MgPt2Si2 (C2/m), neutral C interstitial, 30-atom cell, from the pure elements | r²SCAN | formation enthalpy 2.47 eV
AgSn2Sb3 (Cc), Si substituting for Sn (site 2 of 2), 1 in 12 | r²SCAN | DOS near EF (about ±0.4 eV) 0.141 states/eV per atom
β-Ti3Au | r2SCAN+SOC | DOS near EF (about ±0.4 eV) 0.972 states/eV per atom
Ta5Mo(110) surface (P4/mmm), 9.2 Å thin film | r2SCAN+SOC | DOS near EF (about ±0.2 eV) 1.074 states/eV per atom